First-principles data

r2SCAN+rVV10 predicts that Ag3Br4 (space group No. 141) has an unscreened plasma energy of the conduction electrons of 1.94 eV, a smallest eigenvalue of the unscreened plasma frequency tensor of 0.48 eV, a position of the lowest plasmon resonance of 14.11 eV, a solar energy absorption of an opaque layer of 80 %, a daylight transmittance of a 10 nm film of 91 % and a bandwidth of hyperbolic dispersion of 0.11 eV.

r2SCAN gives Sc5PtAl4 (space group No. 123) an unscreened plasma energy of the conduction electrons of 3.28 eV, a smallest eigenvalue of the unscreened plasma frequency tensor of 2.42 eV, a position of the lowest plasmon resonance of 14.15 eV, a plasmonic figure of merit −ε′/ε″ at 633 nm of 0.09, a solar energy absorption of an opaque layer of 43 % and a daylight transmittance of a 10 nm film of 20 %.

r2SCAN+rVV10 predicts that Ca2PdGa (space group R3m) has an unscreened plasma energy of the conduction electrons of 4.55 eV, a smallest eigenvalue of the unscreened plasma frequency tensor of 4.25 eV, a position of the lowest plasmon resonance of 8.03 eV, a plasmonic figure of merit −ε′/ε″ at 633 nm of 1.4, a solar energy absorption of an opaque layer of 31 % and a daylight transmittance of a 10 nm film of 59 %.

r2SCAN gives HfVMo (space group No. 74) an unscreened plasma energy of the conduction electrons of 4.15 eV, a smallest eigenvalue of the unscreened plasma frequency tensor of 3.53 eV, a solar energy absorption of an opaque layer of 36 %, a daylight transmittance of a 10 nm film of 12 % and a mean interband ε″ (800–2500 nm) of 48.

r2SCAN predicts that ScPtP (space group No. 189) has an unscreened plasma energy of the conduction electrons of 1.56 eV, a smallest eigenvalue of the unscreened plasma frequency tensor of 1.35 eV, a position of the lowest plasmon resonance of 18.11 eV, a solar energy absorption of an opaque layer of 51 %, a daylight transmittance of a 10 nm film of 24 % and a bandwidth of hyperbolic dispersion of 0.00 eV.

r2SCAN predicts that Ca2Ru2Si2B (space group No. 12) has an unscreened plasma energy of the conduction electrons of 3.17 eV, a smallest eigenvalue of the unscreened plasma frequency tensor of 2.32 eV, a position of the lowest plasmon resonance of 16.03 eV, a solar energy absorption of an opaque layer of 53 %, a daylight transmittance of a 10 nm film of 35 % and a bandwidth of hyperbolic dispersion of 0.00 eV.

r2SCAN predicts that Zr3SnN (space group No. 63) has an unscreened plasma energy of the conduction electrons of 3.42 eV, a smallest eigenvalue of the unscreened plasma frequency tensor of 2.28 eV, a position of the lowest plasmon resonance of 16.50 eV, a solar energy absorption of an opaque layer of 47 %, a daylight transmittance of a 10 nm film of 30 % and a bandwidth of hyperbolic dispersion of 0.00 eV.

r2SCAN gives GdTaSi (space group No. 129) an unscreened plasma energy of the conduction electrons of 3.70 eV, a smallest eigenvalue of the unscreened plasma frequency tensor of 1.94 eV, a position of the lowest plasmon resonance of 16.31 eV, a solar energy absorption of an opaque layer of 51 %, a daylight transmittance of a 10 nm film of 23 % and a bandwidth of hyperbolic dispersion of 0.21 eV.

r2SCAN gives Hf4AuGaN2 (space group No. 187) an unscreened plasma energy of the conduction electrons of 3.77 eV, a smallest eigenvalue of the unscreened plasma frequency tensor of 2.14 eV, a position of the lowest plasmon resonance of 15.42 eV, a plasmonic figure of merit −ε′/ε″ at 633 nm of 0.08, a solar energy absorption of an opaque layer of 43 % and a daylight transmittance of a 10 nm film of 24 %.

r2SCAN predicts that SrPtAu (space group No. 74) has an unscreened plasma energy of the conduction electrons of 3.51 eV, a smallest eigenvalue of the unscreened plasma frequency tensor of 3.31 eV, a position of the lowest plasmon resonance of 21.67 eV, a plasmonic figure of merit −ε′/ε″ at 633 nm of 0.45, a solar energy absorption of an opaque layer of 39 % and a daylight transmittance of a 10 nm film of 29 %.

r2SCAN gives Cu3Au-type NbIr3 an unscreened plasma energy of the conduction electrons of 5.56 eV, a position of the lowest plasmon resonance of 13.64 eV, a solar energy absorption of an opaque layer of 39 %, a daylight transmittance of a 10 nm film of 8 % and a mean interband ε″ (800–2500 nm) of 28.

r2SCAN predicts that ZnGa15 (space group No. 187) has an unscreened plasma energy of the conduction electrons of 8.64 eV, a smallest eigenvalue of the unscreened plasma frequency tensor of 8.20 eV, a position of the lowest plasmon resonance of 13.51 eV, a plasmonic figure of merit −ε′/ε″ at 633 nm of 1.7, a solar energy absorption of an opaque layer of 10 % and a daylight transmittance of a 10 nm film of 9 %.

r2SCAN gives MnFeSi2 (space group No. 123) an unscreened plasma energy of the conduction electrons of 5.33 eV, a smallest eigenvalue of the unscreened plasma frequency tensor of 5.14 eV, a solar energy absorption of an opaque layer of 50 %, a daylight transmittance of a 10 nm film of 29 %, a bandwidth of hyperbolic dispersion of 0.00 eV and a mean interband ε″ (800–2500 nm) of 9.9.

r2SCAN predicts that Ba2Cu5Si4 (space group No. 12) has an unscreened plasma energy of the conduction electrons of 3.21 eV, a smallest eigenvalue of the unscreened plasma frequency tensor of 2.71 eV, a position of the lowest plasmon resonance of 12.28 eV, a solar energy absorption of an opaque layer of 50 %, a daylight transmittance of a 10 nm film of 31 % and a bandwidth of hyperbolic dispersion of 0.00 eV.

r2SCAN gives Ba2PtInO6 (space group No. 225) an unscreened plasma energy of the conduction electrons of 1.51 eV, a position of the lowest plasmon resonance of 0.77 eV, a transparency window width above the plasmon energy of 0.71 eV, a solar energy absorption of an opaque layer of 81 %, a daylight transmittance of a 10 nm film of 84 % and a mean interband ε″ (800–2500 nm) of 0.68.

r2SCAN gives Y2IrPt3Al4 (space group No. 115) an unscreened plasma energy of the conduction electrons of 4.33 eV, a smallest eigenvalue of the unscreened plasma frequency tensor of 3.58 eV, a position of the lowest plasmon resonance of 17.33 eV, a plasmonic figure of merit −ε′/ε″ at 633 nm of 0.23, a solar energy absorption of an opaque layer of 39 % and a daylight transmittance of a 10 nm film of 31 %.

r2SCAN predicts that LaMnNiSi2 (space group No. 119) has an unscreened plasma energy of the conduction electrons of 3.78 eV, a smallest eigenvalue of the unscreened plasma frequency tensor of 3.41 eV, a position of the lowest plasmon resonance of 15.02 eV, a solar energy absorption of an opaque layer of 50 %, a daylight transmittance of a 10 nm film of 26 % and a bandwidth of hyperbolic dispersion of 0.00 eV.

r2SCAN gives Sr3Cu2Ga9 (space group Immm) an unscreened plasma energy of the conduction electrons of 3.70 eV, a smallest eigenvalue of the unscreened plasma frequency tensor of 2.97 eV, a position of the lowest plasmon resonance of 12.93 eV, a plasmonic figure of merit −ε′/ε″ at 633 nm of 0.19, a solar energy absorption of an opaque layer of 36 % and a daylight transmittance of a 10 nm film of 18 %.

r2SCAN predicts that La2Au3Zn6 (space group No. 189) has an unscreened plasma energy of the conduction electrons of 3.67 eV, a smallest eigenvalue of the unscreened plasma frequency tensor of 3.11 eV, a position of the lowest plasmon resonance of 11.72 eV, a plasmonic figure of merit −ε′/ε″ at 633 nm of 0.62, a solar energy absorption of an opaque layer of 32 % and a daylight transmittance of a 10 nm film of 26 %.

r2SCAN gives La2IrZn2 (space group No. 12) an unscreened plasma energy of the conduction electrons of 3.17 eV, a smallest eigenvalue of the unscreened plasma frequency tensor of 2.77 eV, a position of the lowest plasmon resonance of 12.39 eV, a plasmonic figure of merit −ε′/ε″ at 633 nm of 0.10, a solar energy absorption of an opaque layer of 41 % and a daylight transmittance of a 10 nm film of 28 %.

r2SCAN predicts that Ti3Cu2Ga4 (space group No. 12) has an unscreened plasma energy of the conduction electrons of 3.14 eV, a smallest eigenvalue of the unscreened plasma frequency tensor of 2.24 eV, a position of the lowest plasmon resonance of 15.65 eV, a solar energy absorption of an opaque layer of 49 %, a daylight transmittance of a 10 nm film of 33 % and a bandwidth of hyperbolic dispersion of 0.00 eV.

r2SCAN gives Ba3Mg3In8 (space group Immm) an unscreened plasma energy of the conduction electrons of 3.10 eV, a smallest eigenvalue of the unscreened plasma frequency tensor of 2.48 eV, a position of the lowest plasmon resonance of 10.63 eV, a plasmonic figure of merit −ε′/ε″ at 633 nm of 0.18, a solar energy absorption of an opaque layer of 37 % and a daylight transmittance of a 10 nm film of 18 %.

r2SCAN gives NiRhSn2 (space group No. 26) an unscreened plasma energy of the conduction electrons of 4.04 eV, a smallest eigenvalue of the unscreened plasma frequency tensor of 3.10 eV, a position of the lowest plasmon resonance of 15.52 eV, a plasmonic figure of merit −ε′/ε″ at 633 nm of 0.05, a solar energy absorption of an opaque layer of 44 % and a daylight transmittance of a 10 nm film of 27 %.

r2SCAN predicts that TaZn3 (space group No. 221) has an unscreened plasma energy of the conduction electrons of 4.84 eV, a position of the lowest plasmon resonance of 15.50 eV, a solar energy absorption of an opaque layer of 51 %, a daylight transmittance of a 10 nm film of 36 % and a mean interband ε″ (800–2500 nm) of 18.

r2SCAN predicts that LiY4Se5 (space group No. 87) has an unscreened plasma energy of the conduction electrons of 4.30 eV, a smallest eigenvalue of the unscreened plasma frequency tensor of 3.68 eV, a position of the lowest plasmon resonance of 2.16 eV, a transparency window width above the plasmon energy of 1.37 eV, a plasmonic figure of merit −ε′/ε″ at 633 nm of 0.86 and a solar energy absorption of an opaque layer of 48 %.

r2SCAN predicts that Ta5NbRh2 (space group No. 115) has an unscreened plasma energy of the conduction electrons of 3.74 eV, a position of the lowest plasmon resonance of 10.44 eV, a plasmonic figure of merit −ε′/ε″ at 633 nm of 0.06, a solar energy absorption of an opaque layer of 34 %, a daylight transmittance of a 10 nm film of 10 % and a bandwidth of hyperbolic dispersion of 0.00 eV.

r2SCAN gives SrSc2Ni3 (space group P4/mmm) an unscreened plasma energy of the conduction electrons of 5.02 eV, a smallest eigenvalue of the unscreened plasma frequency tensor of 4.11 eV, a position of the lowest plasmon resonance of 11.81 eV, a plasmonic figure of merit −ε′/ε″ at 633 nm of 0.29, a solar energy absorption of an opaque layer of 40 % and a daylight transmittance of a 10 nm film of 41 %.

r2SCAN predicts that ScHfZrCu (space group No. 99) has an unscreened plasma energy of the conduction electrons of 3.21 eV, a smallest eigenvalue of the unscreened plasma frequency tensor of 2.69 eV, a position of the lowest plasmon resonance of 14.91 eV, a plasmonic figure of merit −ε′/ε″ at 633 nm of 0.18, a solar energy absorption of an opaque layer of 41 % and a daylight transmittance of a 10 nm film of 29 %.

r2SCAN gives FeNi2ZnC (space group No. 123) an unscreened plasma energy of the conduction electrons of 2.67 eV, a smallest eigenvalue of the unscreened plasma frequency tensor of 2.27 eV, a position of the lowest plasmon resonance of 16.92 eV, a plasmonic figure of merit −ε′/ε″ at 633 nm of 0.13, a solar energy absorption of an opaque layer of 46 % and a daylight transmittance of a 10 nm film of 34 %.

r2SCAN predicts that ScMg2Ge (space group P4/mmm) has an unscreened plasma energy of the conduction electrons of 4.82 eV, a smallest eigenvalue of the unscreened plasma frequency tensor of 4.32 eV, a position of the lowest plasmon resonance of 14.06 eV, a solar energy absorption of an opaque layer of 45 %, a daylight transmittance of a 10 nm film of 22 % and a bandwidth of hyperbolic dispersion of 0.00 eV.

r2SCAN gives Mg2Ni2Al3 (space group No. 12) an unscreened plasma energy of the conduction electrons of 5.35 eV, a smallest eigenvalue of the unscreened plasma frequency tensor of 3.87 eV, a position of the lowest plasmon resonance of 15.59 eV, a solar energy absorption of an opaque layer of 38 %, a daylight transmittance of a 10 nm film of 20 % and a bandwidth of hyperbolic dispersion of 0.00 eV.

r2SCAN predicts that Ca2HfIr4Ge3 (space group No. 115) has an unscreened plasma energy of the conduction electrons of 3.06 eV, a smallest eigenvalue of the unscreened plasma frequency tensor of 2.06 eV, a position of the lowest plasmon resonance of 17.33 eV, a solar energy absorption of an opaque layer of 51 %, a daylight transmittance of a 10 nm film of 32 % and a bandwidth of hyperbolic dispersion of 0.00 eV.